Computed values

[DFT (PBEsol)] NaIBr2 [#194], (11-20) face, 9.2 Å thick: valence band maximum below the vacuum level = 5.94 eV
[DFT (PBEsol)] Rh5Mn [#123], neutral v_Mn center, Mn-rich limit, 48-atom supercell: defect formation energy = 2.61 eV
[r2SCAN meta-GGA] VIn2O5 [#63], (001) face, 10.3 Å thick: computed bandgap = 0.63 eV
[r2SCAN meta-GGA] In7P4As3 [R3m], Zn substituting for In (site 1 of 7), 1 in 21: lattice parameter along the a axis = 4.219 angstrom, lattice parameter c = 72.33 angstrom, mean dopant-site bond length (CN = 4) = 2.442 angstrom, relative change in volume per atom = -1.247 %
[r2SCAN meta-GGA] RuTa2 [#123]: volume = 16.5 Å3/atom
[r2SCAN+rVV10] Ga5Mn [#140], Zn_Ga center (9-fold site), 1 out of 20: density of states within about 0.4 eV of the Fermi energy = 0.446 states/eV per atom, DOS spin polarization near EF = -42.90 %, total spin magnetic moment of the cell = 11.42 Bohr magnetons, largest atomic spin magnetic moment = 2.969 Bohr magnetons
[SCAN+rVV10] SrSeO3 [Pnma], Sb substituting for Se, 12.5% Sb: total spin magnetic moment of the cell = 1.002 Bohr magnetons, largest atomic spin magnetic moment = 0.215 Bohr magnetons
[r2SCAN meta-GGA] YLa2Mg [#99], (110) face, 5.2 Å thick: surface energy γ = 0.81 J/m²
[DFT (PBEsol)] Al6GaScN8 [#6], neutral v_Al center (site 1 of 6), 32-atom supercell (remark: doubtful: the cell, or its vacuum, may be too small for this result): total spin magnetic moment of the cell = 1 Bohr magnetons, largest atomic spin magnetic moment = 0.429 Bohr magnetons
[GAM] SnIr2LaGe [#129], Al_Ge center, 1 out of 8: density of states within about 0.4 eV of the Fermi energy = 0.684 states/eV per atom
[DFT (PBEsol)] NpS2 [P4/nmm]: density of states within about 0.4 eV of the Fermi energy = 1.883 states/eV per atom, DOS spin polarization near EF = 84.52 %, largest atomic spin magnetic moment = 3.254 Bohr magnetons
[r2SCAN+D3(BJ)] delafossite CuLaO2, Na_La center, 1 out of 8 (remark: doubtful: it includes the strain energy of another functional's geometry): substitutional energy = 7.42 eV